First-principles data

| Formula | System | Method | Zero-point contribution to the activation barrier measured from the adsorbed reactant [eV] | ZPE(TS) − ZPE(separated reactants) [eV] | Change in zero-point energy on co-adsorption of the two molecules before they react [eV] | ZPE(separated products) − ZPE(separated reactants) [eV] |
|---|---|---|---|---|---|---|
| Si(110) with a monolayer of H (one on each outermost Si atom) | etch step (*Si)(*SiH)2SiH + H2O(g) + H2O(g) → (*Si)(*SiH)SiH(OH) + *SiH2 + H2O(g) (H2O breaking the Si-Si chain bond, with a second H2O as the proton's relay), 1.25 nm² surface cell | r²SCAN+rVV10 | -0.05 | 0.07 | 0.12 | 0.03 |